DFT results

DFT-r2SCAN run on Mo2Mn3Si (R-3m) finished: total magnetic moment per atom = 0.0 Bohr magnetons per atom
r2SCAN+rVV10 run on monoclinic La₃Si₃Cl₂ (C2/m, #12) finished: La 5d orbital occupancy per atom = 2.0, occupied La 5d band center relative to the Fermi level = -3.01 eV, La 4f orbital occupancy per atom = 0.2, occupied La 4f band center relative to the Fermi level = -2.45 eV, Si 3p orbital occupancy per atom = 2.8, occupied Si 3p band center relative to the Fermi level = -2.89 eV